| Formula | Space group | System | Method | Remark | Substitutional energy [eV] |
|---|---|---|---|---|---|
| L12 Ni3Sn | Pm-3m | Zr substituting for Sn, 1 in 8 | HSE06 | doubtful: it includes the strain energy of another functional's geometry | -1.1 |